DFT results

P21/c-phase HfO2 with 3.12% of cation sites Gd, 3.12% of cation sites Sc and 1.56% of O sites vacant to compensate charge, 0 GPa, Hf30GdScO63 quasirandom supercell, single configuration
functional: r2SCAN+rVV10
remark: not checked against measurements
bulk modulus K (VRH): 187 GPa
modulus of rigidity (Hill average): 100 GPa

Er-substituted polar orthorhombic ZrO2 with Er on 6.25% of cation sites and 1.56% of the O sites vacant to compensate it, 0 GPa, Zr30Er2O63 quasirandom supercell, single configuration
functional: DFT-LDA
remark: not checked against measurements
bulk modulus K (VRH): 221 GPa
modulus of rigidity (Hill average): 100 GPa

Sb-substituted polar orthorhombic HfO2 with Sb on 18.8% of cation sites and 4.69% of the O sites vacant to compensate it, 0 GPa, Hf26Sb6O61 quasirandom supercell, single configuration
functional: GGA-PBEsol
remark: not checked against measurements
bulk modulus K (VRH): 152 GPa
modulus of rigidity (Hill average): 77 GPa

Hf0.5Zr0.5O2 with molybdenum on 12.5% of its cation sites and charge-compensating vacancies on 6.25% of its cation sites, in the polar orthorhombic Pca2_1 phase, 0 GPa, Zr14Hf12Mo4O64 quasirandom supercell, single configuration
functional: DFT-LDA
remark: not checked against measurements; uncertain, as one strain is very soft
bulk modulus K (VRH): 121 GPa
modulus of rigidity (Hill average): 81 GPa